Calculated properties

[GGA-PBEsol] HgMn₆Te₇ in I4̄m2: E_form = 0.10 eV atom⁻¹